With PBEsol, we obtain for the (11-20) surface plane of Sc-Mn-Rh compound Sc2MnRh3 in No. 164 (8.8 Å thick layer) a N(E) within ~0.2 eV of EF of 0.620 states/eV per atom, a spin polarization ratio near the Fermi energy of -8.45 % and a largest single-site spin moment (m_max) of 3.931 Bohr magnetons.

With vdW-DF3-opt1, we obtain for the Sn_{Si} defect in cobalt copper silicide (Co2CuSi2) in No. 127 (1 out of 12) a N(E) within ~0.4 eV of EF of 0.356 states/eV per atom.

With r2SCAN, we obtain for the Bi_{Hf} defect in Th3P4-type trihafnium tetranitride (1 out of 12) a cell parameter a of 6.776 Å, an average distance from the dopant site to its 8 nearest neighbors of 2.449 Å and a volumetric strain based on volume per atom of 3.125 %.

With SOGGA, we obtain for the (110) surface plane of zirconium lead oxide (ZrPbO4) in No. 88 (7.4 Å thick layer) a CBM depth below vacuum of 5.11 eV.

With r2SCAN, we obtain for magnesium cadmium zinc oxide (Mg3Cd2Zn2O7) in No. 8 a cell parameter a of 10.98 Å, a length of lattice vector b of 3.306 Å and a unit-cell parameter c of 10.04 Å.

Calculations on the neutral Ac_{Sc} defect in actinium scandium oxide (AcScO3) in No. 74 (30-atom supercell, elemental reference states) with PBEsol yield a defect formation enthalpy ΔHf of 4.33 eV.

With HSE06, we obtain for the (11-20) surface of RbTlI2 in R3m (12.3 Å film) an IP of 5.62 eV.

With HSE06, we obtain for a neutral Se-on-Zr antisite in Zr3TiIn3Se8 in R-3m (30-atom cell) a N(E) within ~0.4 eV of EF of 0.267 states/eV per atom.